compound & symmetry & theory & magnetic moment [μB/atom] \\
\hline
sodium tetrathioarsenate & I4̄2m & r2SCAN & 0.00 \\